First-principles data

Task: estimate the r2SCAN+rVV10 shifted to the HSE06 gap result for Hf2TeS6 in C2/m, No. 12.
Answer: n∞ 3.09, high-frequency dielectric constant 9.52, index of refraction at 589 nm 3.77, long-wavelength birefringence 0.657, refractive-index anisotropy at 589 nm 1.304 and direct-transition absorption onset at α = 1 × 10⁴ cm⁻¹ 2.23 eV